DFT results

1. InGaZnO$_{4}$ in the amorphous phase, In atom (bonded to 5 O and 1 H; to 6 O without the defect; 2.23 Å from the defect) at an O vacancy holding one H (charge +1; as H on metal; the missing O was bonded to 1 In, 1 Ga and 1 Zn; nearest metals Ga at 2.0 Å, In at 2.3 Å, Zn at 2.5 Å, Ga at 2.8 Å and Ga at 3.2 Å): LAK on r²SCAN geometries (remark: such values missed their lab check, which had only other elements; a learned potential made the glass) QCC C_Q for In-115 -228 MHz
2. amorphous SiO2 with 4.1 OH per nm², reaction O-H* + RuO4 → O-RuO3(OH)* at a full inhibitor layer of butyltrihydroxysilane (bound by Si(nBu)(OH)3 + H* → SiC4H11O2* + H2O; 2.8 per nm²), 1.45 nm² cell: HSE06-D3(BJ)//r²SCAN+rVV10 (remark: not checked against measurements; one patch of a glass that a learned potential made; the slab has a lower form) E$_{TS}$ relative to the separated reactants 1.21 eV, activation barrier from the adsorbed state 1.70 eV, shift of the transition-state energy by the inhibitor, inhibited less uninhibited surface, each at its best site 0.41 eV, reaction energy with the products still adsorbed, referenced to the separated reactants 1.02 eV